Q: What does HSE06 hybrid DFT give for Rb2SrCdSb2 (P-4m2) (at the lattice parameters of Rb2SrCdAs2)?
A: The computed direct gap Eg,dir is 1.571 eV.

Task: estimate the RPA@r2SCAN result for NbTa (Cmmm).
Answer: formation enthalpy 0.00 eV per atom

Q: What does DFT (PBEsol) give for Pb2FeH6 (Fm-3m)?
A: The elastic constant C44 is 4.78 GPa, the median optical transition energy E_med is 4.253 eV, the Hill-averaged Poisson ratio is 0.407, the longitudinal sound speed in the polycrystalline material is 2.995 km/s, the transverse sound velocity vt of the polycrystalline aggregate is 1.188 km/s and the Debye temperature from elastic constants is 181.9 K.

Task: estimate the DFT (PBEsol) result for TiVO4 (I-4m2).
Answer: N(E) within ~0.2 eV of EF 0.522 states/eV per atom, spin polarization ratio near the Fermi energy 90.12 % and maximum atom-resolved spin moment 0.905 Bohr magnetons

Q: What does OFR2 give for LaCrB4 (Cmmm)?
A: The atomic volume is 10.8 Å3/atom.

Q: What does DFT (PBEsol) give for Sc2CrCu9 (P4/mmm)?
A: The computed bandgap is 0.00 eV.

Task: estimate the PET-MAD-S 1.6 (machine-learned potential) result for Sc3GaAlSb5 (Imm2).
Answer: lowest optical phonon frequency at Γ (imaginary shown as negative) 25.12 1/cm

Q: What does DFT (PBEsol) give for RbPuCO5 (P63/mmc)?
A: The formation enthalpy is -2.35 eV per atom.

Q: What does GW (G₀W₀@r2SCAN) give for Al4PAsSb2 (Cm)?
A: The computed bandgap is 1.60 eV.

Q: What does HSE06 hybrid DFT give for Sr3In2O6 (I4/mmm)?
A: The reflectivity R(λ = 589 nm) is 9.538 %, the real refractive index (589 nm) is 1.894, the extinction coefficient at 589 nm is 0.000, the real refractive index (193 nm) is 2.209 and the extinction coefficient at 193 nm is 0.363.

Q: What does SOGGA11 give for Hg3BeS4 (Amm2) (remark: without LO-TO splitting)?
A: The highest-frequency Γ mode without LO–TO splitting is 472 1/cm.

Q: What does DFT (PBEsol) give for a 2D sheet of HfSn2S6 (under an in-plane biaxial strain of +2.4%)?
A: The directional harmonic mean hole mass ⟨1/mh*⟩⁻¹ is 0.386 mₑ, the strain energy is 11.41 meV per atom and the average in-plane stress σ2D (+ tensile, − compressive) is 1.914 N/m.